Simulation summary

DFT (r2SCAN) run on TaMo2Sn [P42/mmc] finished: net moment = 0.0 μB per atom
r²SCAN+D4 run on Te₅Th₂ [Cmcm] finished: net moment = 0.0 μB per atom
DFT (r2SCAN) run on Zr3BN [Cmcm] finished: net moment = 0.0 μB per atom
DFT (r2SCAN) run on MgGa2SiN4 [Pmn21] finished: net moment = 0.0 μB per atom
r²SCAN+U run on ferric niobate (FeNbO₄) [C2/m] finished: net moment = 0.0 μB per atom
rev-vdW-DF2 run on As₂Pb₃ [R-3m] finished: net moment = 0.0 μB per atom
DFT (r2SCAN) run on O₆Re₂Si [P-31m] finished: net moment = 0.0 μB per atom
hybrid DFT (HSE06) run on Zn2TaN3 [Cmc21] finished: net moment = 0.0 μB per atom
DFT (r2SCAN) run on BiC₄Li₄ [P-3m1] finished: net moment = 0.0 μB per atom
r²SCAN+U run on Fe₄O₅ [P2₁] finished: net moment = 0.0 μB per atom
DFT (r2SCAN) run on Br₅ClLu₂ [Pnc2] finished: net moment = 0.0 μB per atom
DFT (r2SCAN) run on Pd₃Pt₄Ti [I4/mmm] finished: net moment = 0.0 μB per atom
DFT (PBEsol) run on K2AgAu2 [Immm] finished: net moment = 0.0 μB per atom
r²SCAN+U+rVV10 run on nickel(IV) oxide (NiO₂) [Fd-3m] finished: net moment = 0.0 μB per atom
DFT (r2SCAN) run on CrInN₁₁OSn₃Zn₇ [Pm] finished: net moment = 0.0 μB per atom
DFT (r2SCAN) run on NiRu₂Te₆ [P-3] finished: net moment = 0.0 μB per atom
HSEsol run on Ag3Sn2Si3P6 [I-43m] finished: net moment = 0.0 μB per atom
r²SCAN+U run on Na10Cu5Ti4SnO20 [C2/m] (remark: the magnetic order is undecided) finished: net moment = 0.1 μB per atom
r²SCAN+rVV10 run on AsSSc₃Se [P3m1] finished: net moment = 0.0 μB per atom
DFT (r2SCAN) run on MoW [Fd-3m] finished: net moment = 0.0 μB per atom
r²SCAN+U+rVV10 run on Br₄Mn₃Pb₂Se₃ [C2/m] finished: net moment = 0.0 μB per atom
r²SCAN+rVV10 run on CuZn₂ [Cmcm] finished: net moment = 0.0 μB per atom
r²SCANh run on Hf3O3N2 [Cmcm] finished: net moment = 0.0 μB per atom
DFT (r2SCAN) run on Al₇Ga₃Se₁₅ [Cm] finished: net moment = 0.0 μB per atom
DFT (PBEsol) run on B₂TiV [Pmma] finished: net moment = 0.0 μB per atom
DFT (r2SCAN) run on Ba₃O₉Y₄ [P6₃22] finished: net moment = 0.0 μB per atom
DFT (r2SCAN) run on K₃NaO [Cmcm] finished: net moment = 0.0 μB per atom
DFT (r2SCAN) run on B₂CV₂ [R-3m] finished: net moment = 0.0 μB per atom
DFT (r2SCAN) run on Th2Pt4InSn [P-3m1] finished: net moment = 0.0 μB per atom
DFT (r2SCAN) run on B₂O₆SrTi [R-3] finished: net moment = 0.0 μB per atom
r²SCANh run on rhodium orthovanadate (RhVO₄) [P2₁] finished: net moment = 0.0 μB per atom
DFT (r2SCAN) run on SrWSiN4 [P1] finished: net moment = 0.0 μB per atom